LiSrSb (Pnma), (100) face by r2SCAN => surface energy per unit area 0.72 J/m2
Mg2Ni2Sn (Immm), (101) surface, no spin by r2SCAN+rVV10 => surface energy per unit area 1.17 J/m2